DFT results

crystal  space group  method  remark  result
VNi₇Ge₂  #139  PBEsol  -  crystal density 8.297 g/cm3; average distance from each atom to its closest neighbor 2.386 Å; unit cell dimension a 3.534 Å; c-axis length 19.46 Å; average distance from the Ni site to its first coordination shell 2.455 Å
VMnCoCu  #47  PBEsol  doubtful  crystal density 8.457 g/cm3; average distance from each atom to its closest neighbor 2.467 Å; unit cell dimension a 3.375 Å; b-axis length 3.601 Å; c-axis length 3.690 Å; Cu-site bond length averaged over the 12 nearest neighbours 2.515 Å